formula; case; method; remark; result
a-InGaZnO4 (cooling rate 3 K/ps); O atom (bonded to 1 In and 2 Ga at 1.89 to 2.17 Å), defect-free, quenched sample 3; LAK on r²SCAN geometries; "such values missed their lab check; a learned potential made the glass"; quadrupole coupling C_Q of ¹⁷O 4.84 MHz
amorphous In-Zn oxide (In:Zn = 5:1); "O atom (bonded to 3 In and 1 Zn; 2.88 Å from the defect) at an O vacancy (charge 0; the missing O was bonded to 4 In; nearest metals In at 1.8 Å, In at 2.0 Å, In at 2.8 Å, In at 2.8 Å and In at 3.7 Å)"; LAK on r²SCAN geometries; "such values missed their lab check; a learned potential made the glass; the structure isn't a minimum in HSE06; it may ionize in a larger cell; includes a lasting rearrangement of the glass"; quadrupole coupling C_Q of ¹⁷O 4.80 MHz
amorphous In-Ga-Zn oxide (In:Ga:Zn = 4:1:1); O atom (bonded to 3 In at 2.07 to 2.11 Å), defect-free, quenched sample 1; LAK on r²SCAN geometries; "such values missed their lab check; a learned potential made the glass"; quadrupole coupling C_Q of ¹⁷O 4.59 MHz
amorphous multicomponent oxide with In, Ga and Zn cations in a mole ratio of 2:1:1; "O atom (bonded to 2 In, 1 Ga and 1 Zn; 2.96 Å from the defect) at interstitial H (charge +1; as a hydroxyl; nearest metals In at 2.6 Å, Ga at 2.6 Å, In at 2.7 Å, Ga at 2.8 Å and In at 2.8 Å)"; r²SCAN; "such values missed their lab check; a learned potential made the glass"; "quadrupole coupling C_Q of ¹⁷O 2.64 MHz; field-gradient asymmetry η 0.43"
amorphous In-Ga-Zn oxide (In:Ga:Zn = 1:3:6); "O atom (bonded to 1 Ga and 3 Zn; 3.79 Å from the defect) at interstitial H (charge -1; as a hydroxyl; nearest metals Zn at 2.4 Å, Zn at 2.4 Å, In at 2.6 Å, Zn at 2.7 Å and Zn at 2.7 Å)"; r²SCAN; "such values missed their lab check; a learned potential made the glass; metals trap two of the electrons, and in HSE06 such forms are almost never as stable as charge +1; the sign means little, as η is near 1"; "quadrupole coupling C_Q of ¹⁷O 2.09 MHz; field-gradient asymmetry η 0.93"
In-Zn-O in the amorphous phase (In:Zn at. ratio 1:3); "O atom (bonded to 4 Zn; 3.67 Å from the defect) at interstitial H (charge -1; as a hydroxyl; nearest metals Zn at 2.4 Å, In at 2.5 Å, Zn at 2.6 Å, In at 2.6 Å and Zn at 2.8 Å)"; r²SCAN; "such values missed their lab check; a learned potential made the glass; metals trap two of the electrons, and in HSE06 such forms are almost never as stable as charge +1; includes a lasting rearrangement of the glass"; "quadrupole coupling C_Q of ¹⁷O -2.66 MHz; field-gradient asymmetry η 0.53"
In-Ga-O in the amorphous phase (In:Ga at. ratio 3:1); O atom (bonded to 3 In and 1 Ga at 2.10 to 2.27 Å), defect-free, quenched sample 1; LAK on r²SCAN geometries; "such values missed their lab check; a learned potential made the glass"; quadrupole coupling C_Q of ¹⁷O 1.95 MHz
amorphous multicomponent oxide with In, Ga and Zn cations in a mole ratio of 10:1:1; O atom (bonded to 2 In and 1 Ga at 1.87 to 2.19 Å), defect-free, quenched sample 3; LAK on r²SCAN geometries; "such values missed their lab check; a learned potential made the glass"; quadrupole coupling C_Q of ¹⁷O 2.81 MHz
amorphous In-Ga-Zn oxide (In:Ga:Zn = 3:2:1); "O atom (bonded to 1 In, 2 Ga and 1 Zn; 2.90 Å from the defect) at an O vacancy (charge +2; the missing O was bonded to 2 In, 1 Ga and 1 Zn; nearest metals Zn at 2.5 Å, In at 2.8 Å, Ga at 2.8 Å, In at 3.3 Å and In at 3.5 Å)"; r²SCAN; "such values missed their lab check; a learned potential made the glass; includes a lasting rearrangement of the glass"; "quadrupole coupling C_Q of ¹⁷O 0.96 MHz; field-gradient asymmetry η 0.68"
amorphous In-Ga-Zn oxide (In:Ga:Zn = 4:2:3); O atom (bonded to 4 In at 2.12 to 2.46 Å), defect-free, quenched sample 2; LAK on r²SCAN geometries; "such values missed their lab check; a learned potential made the glass"; quadrupole coupling C_Q of ¹⁷O 4.88 MHz
Ga2O3 (amorphous); "O atom (bonded to 3 Ga; 2.73 Å from the defect) at interstitial H (charge +1; as a hydroxyl; nearest metals Ga at 2.3 Å, Ga at 2.4 Å, Ga at 2.4 Å, Ga at 2.8 Å and Ga at 3.0 Å)"; HSE06 on r²SCAN geometries; "such values missed their lab check; a learned potential made the glass"; quadrupole coupling C_Q of ¹⁷O -3.63 MHz
amorphous multicomponent oxide with In, Ga and Zn cations in a mole ratio of 2:1:3; O atom (bonded to 1 In, 1 Ga and 2 Zn at 1.85 to 2.22 Å), defect-free, quenched sample 2; LAK on r²SCAN geometries; "such values missed their lab check; a learned potential made the glass"; quadrupole coupling C_Q of ¹⁷O 2.08 MHz
amorphous multicomponent oxide with In, Ga and Zn cations in a mole ratio of 2:2:1; O atom (bonded to 3 In at 2.05 to 2.14 Å), defect-free, quenched sample 2; HSE06 on r²SCAN geometries; "such values missed their lab check; a learned potential made the glass"; quadrupole coupling C_Q of ¹⁷O 3.46 MHz
In-Ga-O in the amorphous phase (In:Ga at. ratio 1:5); "O atom (bonded to 1 In and 2 Ga; 2.90 Å from the defect) at an O vacancy (charge 0; the missing O was bonded to 3 Ga; nearest metals Ga at 1.5 Å, Ga at 1.6 Å, Ga at 2.2 Å, Ga at 3.5 Å and Ga at 3.9 Å)"; HSE06 on r²SCAN geometries; "such values missed their lab check; a learned potential made the glass"; quadrupole coupling C_Q of ¹⁷O 5.06 MHz
amorphous multicomponent oxide with In, Ga and Zn cations in a mole ratio of 2:1:2; "O atom (bonded to 3 Zn; 3.94 Å from the defect) at interstitial H (charge +1; as a hydroxyl; nearest metals In at 2.5 Å, Ga at 2.7 Å, In at 2.7 Å, In at 2.9 Å and Ga at 2.9 Å)"; HSE06 on r²SCAN geometries; "such values missed their lab check; a learned potential made the glass"; quadrupole coupling C_Q of ¹⁷O 3.87 MHz
amorphous multicomponent oxide with In, Ga and Zn cations in a mole ratio of 5:1:6; O atom (bonded to 3 In at 2.09 to 2.10 Å), defect-free, quenched sample 3; HSE06 on r²SCAN geometries; "such values missed their lab check; a learned potential made the glass"; quadrupole coupling C_Q of ¹⁷O 5.00 MHz